Calculated properties

Formula	Space group	System	Theory	Remark	Result
Ba4ScNb3O12	Im-3m	neutral B interstitial, 40-atom cell, from the pure elements	GGA-PBEsol	-	formation energy E_f 4.2 eV
NbCoTe2	Cmce, orthorhombic	-	HSE06+D3(BJ)	-	density of electronic states g(E) within roughly 0.4 eV on either side of the Fermi level 0.471 states/eV per atom
ZrNiCuAl	P-3m1, trigonal	neutral Ni monovacancy (V_Ni), 32-site supercell	r2SCAN meta-GGA	-	density of electronic states g(E) within roughly 0.4 eV on either side of the Fermi level 0.526 states/eV per atom
MgTa2Se4	Pnnm, orthorhombic	-	GGA-PBEsol	-	m_h* (harmonic average over directions) 0.697 mₑ; polycrystalline shear modulus in the Voigt-Reuss-Hill approximation 48.48 GPa; Hill Young's modulus E_H 121.0 GPa; highest Γ-point phonon frequency of the simulation cell 337.2 cm^-1; ν_VRH 0.248; polycrystalline P-wave velocity 4.171 km s⁻¹
HfSnGe2O8	Imm2, orthorhombic	(010) facet, 9.9 Å thick film	HSE06 hybrid DFT	-	calculated band gap E_g 3.5 eV
CaPd2SiP	I4mm	-	GGA-PBEsol	-	a-axis length 4.113 Å; cell length c 9.791 Å; mass density 6.254 g/cm3; average nearest-neighbor distance 2.488 Å; min. internuclear distance 2.242 Å
In7NP6	Imm2, orthorhombic	neutral P antisite on the In site (P_In) (site 4 of 4), 28 atoms per supercell, pure elements as reference	HSE06 hybrid DFT	doubtful: it includes the strain energy of another functional's geometry	formation energy E_f 1.6 eV
HfTiIr4Zn2	P4/mmm, tetragonal	neutral Ti antisite on the Ir site (Ti_Ir), 32 atoms per supercell, pure elements as reference	vdW-DF-cx	doubtful: it includes the strain energy of another functional's geometry	formation energy E_f 1.6 eV